According to r2SCAN with HSE06 band edges, Li at an interstitial site in cubic GaAl3P4 in P-43m (ordered alloy, under the most favorable growth conditions for the defect, Δμ_Li = -0.9 eV relative to the elemental phase) (remark: a lower state may be missing; not checked against measurements) has a formation energy with Fermi level at valence band top (charge +1) of -0.79 eV and a formation energy with Fermi level in mid gap of 0.37 eV.
According to ωB97M-V/SMD//B3LYP-D4 with no outer waters, [Ni(C5H7O2)2(H2O)2] dissolved in water (octahedral, triplet, ligand bound by 4 carbonyl O; ligand, in any protonation state: acetylacetonate) has a lowest Wiberg bond order from Ni to the ligand's carbonyl O of 0.19, a highest Wiberg bond order from Ni to the ligand's carbonyl O of 0.20 and a Wiberg bond order from Ni to water of 0.13.